DFT results

Task: estimate the DFT (PBEsol) result for the Mo2 W3(100) surface in C2/m (t_film = 6.5 Å).
Answer: electron work function 4.4 eV

Task: estimate the DFT (PBE) result for the (11-20) surface of Pb4SnSeTe4 in R3m (9.1 Å film).
Answer: mean nearest-neighbour distance 2.998 Å, slab thickness between the outermost nuclei 7.333 Å and minimum nearest-neighbour distance 2.766 Å

Task: estimate the r2SCAN meta-GGA result for the Li1 Lu2 Pt1(110) surface in Fm-3m (t_film = 7.2 Å).
Answer: electron work function 3.5 eV

Task: estimate the MACE-MPA-0 (machine-learned potential) result for O1 Se2 Te1 Zn4 in P-42m.
Answer: K0 61 GPa

Q: What does PBE+D3(BJ) give for a free-standing 2D crystal of Al1 In1 S3 in Cm (2 ML)?
A: The theoretical bandgap energy is 1.2 eV.

Task: estimate the r2SCAN+D4 result for S(Te)⁰ in Ca1 S1 Sr1 Te1 in R3m (periodic cell with 28 atoms).
Answer: theoretical largest energy gap near the Fermi level 2.103 eV and theoretical energy of the lowest unoccupied state relative to the highest occupied state 2.103 eV

Task: estimate the r2SCAN+D3(BJ) result for Ga1 In1 N4 Y2 in R-3m.
Answer: theoretical largest energy gap near the Fermi level 2.118 eV and theoretical energy of the lowest unoccupied state relative to the highest occupied state 2.118 eV

Q: What does DFT-LDA give for a free-standing 2D crystal of S1 Te1 W1 in R3m (1L) (remark: doubtful)?
A: The ionization potential (IP) is 6.0 eV.